## SSiZr in P4/nmm, #129, wavelength: 633, thickness: 10
r²SCAN+rVV10 results
least plasma energy over polarisations: 1.09 eV
ratio of the second-greatest to the greatest of the three principal plasma energies: 1
reflectance at 633 nm: 44 %
plasmonic quality −ε1/ε2 at 633 nm: 0.00
lightness L*: 73
redness a*: -1